First-principles data

According to HSE06 on r2SCAN geometries, an O atom (bonded to 1 In, 1 Ga and 1 Zn; 3.63 Å from the defect) at interstitial H (charge +1; as a hydroxyl; nearest metals Ga at 2.4 Å, Zn at 2.6 Å, Ga at 2.6 Å, Ga at 3.1 Å and Zn at 3.1 Å) in amorphous InGaZnO$_4$ (a-InGaZnO$_4$) (remark: such values missed their lab check; a learned potential made the glass) has a ¹⁷O quadrupolar coupling constant C_Q of 5.08 MHz.